clean Si-Co-Si trilayer-terminated CoSi2(111), Cl atom (bonded to Si and Co of the surface) of reacted SiH3Cl (split into SiH3 (on Co and Si) and Cl (on Co and Si)), coverage 0.91 per nm²
functional: RPBE ΔSCF on r2SCAN+rVV10 geometries
remark: its lab check passed, but had no case like this; other products may be lower
BE(Cl 2p3/2) relative to the Fermi edge with single-line experimental calibration: 198.83 eV

bare Ru(0001), Cl atom (in AlCl2; bonded to Al, and to Ru of the surface) of reacted AlCl3 (split into AlCl2 (on Ru) and Cl (on Ru)), coverage 0.99 per nm²
functional: r2SCAN ΔSCF on r2SCAN+rVV10 geometries
remark: its lab check passed, but had no case like this; other products may be lower
BE(Cl 2p3/2) relative to the Fermi edge with single-line experimental calibration: 198.53 eV

SiO2(101) (α-cristobalite, OSiMe3: 2.4 nm⁻², OH: 2.4 nm⁻²), Cl atom (bonded to Ta; Cl-Ta 2.26 Å) of intact adsorbed TaCl5, coverage 0.61 per nm²
functional: HSE06 ΔSCF on r2SCAN+rVV10 geometries
remark: its lab check passed, but had no case like this; one of several forms of this termination
Cl 2p3/2 binding energy (referenced to the vacuum level of the adsorbate-free surface, calibrated to one measured line): 204.70 eV

bare β-Si3N4(0001), Cl atom (bonded to Zr, and to Si of the surface; one of 3 alike) of intact adsorbed ZrCl4, coverage 0.67 per nm²
functional: HSE06 ΔSCF on r2SCAN+rVV10 geometries
remark: its lab check passed, but had no case like this; the surface is metastable, as it has a lower form
Cl 2p3/2 binding energy (referenced to the vacuum level of the adsorbate-free surface, calibrated to one measured line): 205.37 eV

amorphous InGaZnO4 with a surface OH density of 6.9 nm⁻², Cl atom (bonded to Si) of intact adsorbed SiH2Cl2, coverage 0.86 per nm²
functional: HSE06 ΔSCF on r2SCAN+rVV10 geometries
remark: its lab check passed, but had no case like this; one small patch, and a learned potential made the glass; the surface is metastable, as it has a lower form; at best metastable, as a reacted form is lower
Cl 2p3/2 binding energy (referenced to the vacuum level of the adsorbate-free surface, calibrated to one measured line): 204.51 eV

bare NiAl (110) substrate, Cl atom (bonded to Al) of intact adsorbed AlCl3, coverage 1.08 per nm²
functional: RPBE ΔSCF on r2SCAN+rVV10 geometries
remark: its lab check passed, but had no case like this
BE(Cl 2p3/2) relative to the Fermi edge with single-line experimental calibration: 198.55 eV

a-Al2O3 on a-InGaZnO4, added Cl atom (bonded to 3 Al at 2.26 to 2.44 Å; 5.2 Å into the amorphous Al2O3 from the interface) at an O vacancy with added Cl (charge +1; 5.2 Å into the amorphous Al2O3 from the interface) in a stack
functional: HSE06 ΔSCF
remark: atoms' shifts narrowly missed their lab check; one small model of the interface
energy of the Cl 2p3/2 core level below the valence band maximum (VBM) of amorphous InGaZnO4, calibrated to a single measured line: 197.72 eV

amorphous Al2O3 with a surface OH density of 7.2 nm⁻², Cl atom (bonded to Si) of intact adsorbed Si(nPr)Cl3, coverage 0.90 per nm²
functional: r2SCAN ΔSCF on r2SCAN+rVV10 geometries
remark: its lab check passed, but had no case like this; one small patch, and a learned potential made the glass; the surface is metastable, as it has a lower form; at best metastable, as a reacted form is lower; a bond of the surface opens
Cl 2p3/2 binding energy (referenced to the vacuum level of the adsorbate-free surface, calibrated to one measured line): 204.89 eV

bare, unpassivated NiSi(010) (space group No. 62, Pnma setting, b shortest), Cl atom (bonded to Hf) of intact adsorbed HfCl4, coverage 0.89 per nm²
functional: PBEsol ΔSCF on r2SCAN+rVV10 geometries
remark: its lab check passed, but had no case like this; the thin slab distorts; the surface is metastable, as it has a lower form
BE(Cl 2p3/2) relative to the Fermi edge with single-line experimental calibration: 198.82 eV

clean (111) surface of iridium, Cl atom (bonded to Mo, and to Ir of the surface; Cl-Mo 2.57 Å, Cl-surface Ir 2.39 Å; one of 2 alike) of intact adsorbed MoCl5, coverage 0.98 per nm²
functional: RPBE ΔSCF on r2SCAN+rVV10 geometries
remark: its lab check passed, but had no case like this; may be in another magnetic state
BE(Cl 2p3/2) relative to the Fermi edge with single-line experimental calibration: 197.97 eV

clean (111) surface of platinum, Cl atom (bonded to 3 Pt of the surface) of the adsorbed product of the step MoO2Cl2 → MoO2Cl* + Cl*, coverage 0.94 per nm²
functional: PBEsol ΔSCF on r2SCAN+rVV10 geometries
remark: its lab check passed, but had no case like this; the program warned about the relaxation's electronic state; the product may have lower forms
BE(Cl 2p3/2) relative to the Fermi edge with single-line experimental calibration: 198.54 eV

fluorinated m-HfO2(001) with 7.6 bridging F/nm², Cl atom (bonded to Mo, and to Hf of the surface) of intact adsorbed MoO2Cl2, coverage 0.95 per nm²
functional: PBEsol ΔSCF on r2SCAN+rVV10 geometries
remark: its lab check passed, but had no case like this; one of several forms of this termination; the surface is metastable, as it has a lower form; partly dissociated, with a bond stretched by over 18%
Cl 2p3/2 binding energy (referenced to the vacuum level of the adsorbate-free surface, calibrated to one measured line): 204.43 eV

bare RuAl (110) substrate, Cl atom (in Cl4W; bonded to W, and to Ru of the surface) of reacted WCl6 (split into Cl4W (on Al and Ru) and 2 × Cl (on Al and Ru)), coverage 1.00 per nm²
functional: PBEsol ΔSCF on r2SCAN+rVV10 geometries
remark: its lab check passed, but had no case like this; other products may be lower
BE(Cl 2p3/2) relative to the Fermi edge with single-line experimental calibration: 198.85 eV

hydroxyl-terminated wurtzite ZnO(0001) with bridging OH at a surface density of 5.6 nm⁻², Cl atom (bonded to Zn of the surface; accepting an H bond from O) of reacted SiCl4 (split into Cl3Si (on O) and Cl (on Zn)), coverage 0.92 per nm²
functional: PBEsol ΔSCF on r2SCAN+rVV10 geometries
remark: its lab check passed, but had no case like this; the slab has an unscreened polarization field; the slab's own field lowers the top's lines by roughly 0.2 eV against the substrate's; other products may be lower
Cl 2p3/2 binding energy (referenced to the vacuum level of the adsorbate-free surface, calibrated to one measured line): 201.32 eV

(NH2 + H)/Si(100)-(2×1) (one pair per dimer, all NH2 on one side of the row), Cl atom (in ClMoO2; bonded to Mo) of the adsorbed product of the step N-H* + MoO2Cl2 → N-MoO2Cl* + HCl, coverage 0.85 per nm²
functional: PBEsol ΔSCF on r2SCAN+rVV10 geometries
remark: its lab check passed, but had no case like this; the product may have lower forms; less sure, as electrons probably drifted into a level that the hole pulls down
Cl 2p3/2 binding energy (referenced to the vacuum level of the adsorbate-free surface, calibrated to one measured line): 203.62 eV

hydroxyl-covered monoclinic ZrO2(-111) with a bridging OH density of 4.5 × 10¹⁴ cm⁻², Cl atom (in Cl3Hf; bonded to Hf, and to Zr of the surface; accepting an H bond from O) of the adsorbed product of the step O-H* + HfCl4 → O-HfCl3* + HCl, coverage 0.75 per nm²
functional: HSE06 ΔSCF on r2SCAN+rVV10 geometries
remark: its lab check passed, but had no case like this; the product may have lower forms
Cl 2p3/2 binding energy (referenced to the vacuum level of the adsorbate-free surface, calibrated to one measured line): 203.48 eV

adsorbate-free cubic-phase TaN(100) with structural distortion, Cl atom (bonded to Ta of the surface; Cl-surface Ta 2.35 Å) of reacted Cl2 (split into 2 × Cl (on Ta)), coverage 0.65 per nm²
functional: PBEsol ΔSCF on r2SCAN+rVV10 geometries
remark: its lab check passed, but had no case like this; the thin slab distorts; the surface is metastable, as it has a lower form; the slab is probably too thin, so it may be 0.4 eV off; other products may be lower
BE(Cl 2p3/2) relative to the Fermi edge with single-line experimental calibration: 198.99 eV

clean (111) surface of aluminum, Cl atom (in Cl3Si; bonded to Si, and to Al of the surface) of reacted SiCl4 (split into Cl3Si (on Al) and Cl (on Al)), coverage 0.91 per nm²
functional: PBEsol ΔSCF on r2SCAN+rVV10 geometries
remark: its lab check passed, but had no case like this; other products may be lower
BE(Cl 2p3/2) relative to the Fermi edge with single-line experimental calibration: 199.41 eV

bare MgO (100) substrate, Cl atom (bonded to Ti, and to Mg of the surface; one of 4 alike) of intact adsorbed TiCl4, coverage 0.71 per nm²
functional: PBEsol ΔSCF on r2SCAN+rVV10 geometries
remark: its lab check passed, but had no case like this; a bond of the surface opens
Cl 2p3/2 binding energy (referenced to the vacuum level of the adsorbate-free surface, calibrated to one measured line): 203.33 eV

Mo(110)-(2×1)-O (θ = 1/2, 3-fold hollow sites), Cl atom (in Cl4Ta; bonded to Ta; one of 2 alike) of reacted TaCl5 (split into Cl4Ta (on Mo and O) and Cl (on Mo)), coverage 0.89 per nm²
functional: RPBE ΔSCF on r2SCAN+rVV10 geometries
remark: its lab check passed, but had no case like this; other products may be lower
BE(Cl 2p3/2) relative to the Fermi edge with single-line experimental calibration: 198.48 eV

clean (111) surface of copper, Cl atom (bonded to 3 Cu of the surface; one of 2 alike) of the adsorbed product of the step MoO2Cl* → MoO2* + Cl* (earlier: MoO2Cl2 dissociates at its bond to Cl), coverage 1.14 per nm²
functional: PBEsol ΔSCF on r2SCAN+rVV10 geometries
remark: its lab check passed, but had no case like this; the product may have lower forms
BE(Cl 2p3/2) relative to the Fermi edge with single-line experimental calibration: 198.30 eV

bare C54-TiSi2(001), Cl atom (in Cl3Si; bonded to Si, and to Ti of the surface; one of 2 alike) of reacted SiCl4 (split into Cl3Si (on Si and Ti) and Cl (on Ti)), coverage 0.64 per nm²
functional: PBEsol ΔSCF on r2SCAN+rVV10 geometries
remark: its lab check passed, but had no case like this; the thin slab distorts; the surface is metastable, as it has a lower form; other products may be lower
BE(Cl 2p3/2) relative to the Fermi edge with single-line experimental calibration: 200.09 eV

clean (111) surface of rhodium, Cl atom (bonded to Mo, and to Rh of the surface) of intact adsorbed MoO2Cl2, coverage 1.01 per nm²
functional: RPBE ΔSCF on r2SCAN+rVV10 geometries
remark: its lab check passed, but had no case like this; at best metastable, as a reacted form is lower
BE(Cl 2p3/2) relative to the Fermi edge with single-line experimental calibration: 198.61 eV